| Compound | System | Functional | Remark | 0 K thermochemical limit for the reaction [eV] |
|---|---|---|---|---|
| gas-phase dissociative ionization e⁻ + GaEt → Ga + C2H5⁺ + 2 e⁻ | - | PBE0-D3(BJ)//ωB97X-D3(BJ) | not checked against measurements | 10.49 |
| gas-phase ion-pair formation e⁻ + Mo(NCMe)2 → Mo(NCMe)⁻ + MeCN⁺ + e⁻ | NCMe: acetonitrile | CCSD(T)//ωB97X-D3(BJ) | not checked against measurements; a ground state's spin is unsure | 11.87 |
| the gas-phase ion-pair formation e⁻ + Ir(O2CH)2 → Ir(O2CH)⁺ + O2CH⁻ + e⁻ | - | CCSD(T)//ωB97X-D3(BJ) | not checked against measurements | 9.71 |
| gas-phase dissociative ionization e⁻ + BH2(NMe2) → BH(NMe2)⁺ + H + 2 e⁻ | - | B2GP-PLYP-D3(BJ)//ωB97X-D3(BJ) | not checked against measurements | 10.76 |
| the gas-phase dissociative ionization e⁻ + SiMe2Cl2 → SiMeCl2 + CH3⁺ + 2 e⁻ | - | r2SCAN-D4//ωB97X-D3(BJ) | not checked against measurements | 13.81 |
| gas-phase dissociative ionization e⁻ + AlMe3(C2H4) → AlMe3 + C2H4⁺ + 2 e⁻ | - | B2GP-PLYP-D3(BJ)//ωB97X-D3(BJ) | not checked against measurements | 10.56 |
| electron-attachment-induced dissociation of gaseous CrH into H⁻ and a neutral chromium atom | - | B2GP-PLYP-D3(BJ)//ωB97X-D3(BJ) | not checked against measurements | 1.62 |
| reaction Cu(PF₃)(g) + e⁻ → Cu⁺(g) + PF₃⁻(g) + e⁻ | - | CCSD(T)//ωB97X-D3(BJ) | not checked against measurements | 8.55 |
| electron ionization of gaseous RuF₃(OH) with neutral loss of RuF₃ to leave OH⁺ and 2 free electrons | - | ωB97M-V//ωB97X-D3(BJ) | not checked against measurements; a ground state's spin is unsure | 15.50 |
| gas-phase dissociative electron attachment e⁻ + SbH2(iPr) → SbH2⁻ + iPr | - | PBE0-D3(BJ)//ωB97X-D3(BJ) | not checked against measurements | 0.74 |
| the gas-phase ion-pair formation e⁻ + Pd(O2CH) → Pd⁺ + O2CH⁻ + e⁻ | - | CCSD(T)//ωB97X-D3(BJ) | not checked against measurements | 7.82 |
| gas-phase ion-pair formation e⁻ + ZrCp(NMe2) → Zr(NMe2)⁺ (rearranged) + Cp⁻ + e⁻ | - | PBE0-D3(BJ)//ωB97X-D3(BJ) | not checked against measurements | 8.34 |
| the gas-phase dissociative ionization e⁻ + W(CO)2(NO) → W(CO)2 + NO⁺ + 2 e⁻ | - | B2GP-PLYP-D3(BJ)//ωB97X-D3(BJ) | not checked against measurements; spin-contaminated | 12.81 |
| gas-phase dissociative ionization e⁻ + n-Si4H10 → Si2H5⁺ + Si2H5 + 2 e⁻ | parent molecule: tetrasilane | PBE0-D3(BJ)//ωB97X-D3(BJ) | not checked against measurements | 10.81 |
| Rh(NO)(g) + e⁻ → Rh(g) + NO⁻(g) | - | CCSD(T)//ωB97X-D3(BJ) | not checked against measurements; some of this molecule's thresholds have a large triples correction; a ground state's spin is unsure; an atom's spin-orbit lowering may be too small | 2.78 |
| gas-phase dissociative electron attachment e⁻ + Fe(CO)4(CNMe) → Fe(CO)4 + CNMe⁻ (as loosely held pieces) | CNMe: methyl isocyanide | PBE0-D3(BJ)//ωB97X-D3(BJ) | not checked against measurements; the double hybrid and the other functionals disagree; a ground state's spin is unsure | 2.12 |
| dissociative electron attachment to gas-phase GeBr₃I yielding GeBr₃⁻ + I | - | PBE0-D3(BJ)//ωB97X-D3(BJ) | not checked against measurements | -1.33 |
| the gas-phase dissociative ionization e⁻ + AlH(tBu) → Al(tBu) + H⁺ + 2 e⁻ | - | CCSD(T)//ωB97X-D3(BJ) | not checked against measurements | 15.56 |
| gas-phase electron-impact dissociative ionization e + CH₂OH → HOCH⁺ + H + 2e | parent molecule: hydroxymethyl radical | PBE0-D3(BJ)//ωB97X-D3(BJ) | not checked against measurements | 12.33 |
| reaction SiF₂(NiPr₂)(g) + e⁻ → SiF(NiPr₂)(g) + F⁻(g) | - | PBE0-D3(BJ)//ωB97X-D3(BJ) | not checked against measurements | 1.29 |
| gas-phase dissociative ionization e⁻ + GaMe(NEt2) → Ga(NEt2)⁺ + CH3 + 2 e⁻ | - | B2GP-PLYP-D3(BJ)//ωB97X-D3(BJ) | not checked against measurements | 8.31 |
| gas-phase ion-pair formation e⁻ + APTES → CH3CH2OSi(CH2CH2)(OCH2CH3)2⁻ (rearranged) + CH2NH2⁺ + e⁻ | parent molecule: (3-aminopropyl)triethoxysilane | B2GP-PLYP-D3(BJ)//ωB97X-D3(BJ) | not checked against measurements | 9.06 |
| the gas-phase dissociative ionization e⁻ + NEt3 → CH3CH2N(CH2)CH2CH3 + CH3⁺ + 2 e⁻ | parent molecule: triethylamine | CCSD(T)//ωB97X-D3(BJ) | - | 13.18 |
| the gas-phase dissociative ionization e⁻ + SnEt2Cl → SnEt2⁺ + Cl + 2 e⁻ | - | B2GP-PLYP-D3(BJ)//ωB97X-D3(BJ) | not checked against measurements | 10.38 |
| the gas-phase dissociative ionization e⁻ + Mo(EtCp)(CO)2 → Mo(EtCp)(CO)⁺ + CO + 2 e⁻ | - | r2SCAN-D4//ωB97X-D3(BJ) | not checked against measurements | 8.63 |
| gas-phase dissociative electron attachment e⁻ + HfF4(NCMe) → HfF3(NCMe) + F⁻ | NCMe: acetonitrile | r2SCAN-D4//ωB97X-D3(BJ) | not checked against measurements | 3.04 |
| electron-induced loss of a singly charged fluorine cation from gas-phase HfF₂(OH) leaving neutral HfF(OH) and 2 free electrons | - | B2GP-PLYP-D3(BJ)//ωB97X-D3(BJ) | not checked against measurements | 24.03 |
| electron-impact ion-pair formation from gas-phase AlCl₂(NH₂) yielding AlCl₂⁺ and NH₂⁻ | - | B2GP-PLYP-D3(BJ)//ωB97X-D3(BJ) | not checked against measurements | 11.70 |
| gas-phase dissociative ionization e⁻ + ZnH(hmds) → ZnH⁺ + hmds + 2 e⁻ | hmds: bis(trimethylsilyl)amido | ωB97M-V//ωB97X-D3(BJ) | not checked against measurements | 11.85 |
| the gas-phase dissociative electron attachment e⁻ + SnClBr2 → SnBr2 + Cl⁻ | - | B2GP-PLYP-D3(BJ)//ωB97X-D3(BJ) | not checked against measurements | -1.67 |
| gas-phase ion-pair formation e⁻ + AlH2(OSiMe3) → AlH2⁺ + OSiMe3⁻ + e⁻ | - | ωB97M-V//ωB97X-D3(BJ) | not checked against measurements | 9.90 |
| electron-induced loss of a singly charged fluorine cation from gas-phase IrF(NH₂) leaving neutral Ir(NH₂) and 2 free electrons | - | B2GP-PLYP-D3(BJ)//ωB97X-D3(BJ) | not checked against measurements; a ground state's spin is unsure; spin-contaminated | 21.99 |